Mn-Co-Mg compound Mn2CoMg [F-43m, #216], at the lattice parameters of Mn2CoAl by WC (remark: doubtful) -> magnetic moment per atom 0.3 μB/atom
Co1 Cu4 S7 Si2 [C2, #5] by PBEsol+SOC (remark: not the ground state) -> magnetic moment per atom 0.2 μB/atom